First-principles data

Calculations on ordered WSi1.5Ge0.5(0 1 0) surface (space group #38) (4.6 Å thin film) with MACE-MPA-0 (machine-learned potential) yield a surface energy σ of 1.7 J m⁻².

Calculations on a Te(As) center (site 4 of 5) in Ga5AlPAs5 (space group #156) (20% Te doping) with PBE+D3(BJ) (remark: doubtful) yield a cell spin magnetic moment of 0.184 μ_B and a maximum site-projected spin moment of 0.043 μ_B.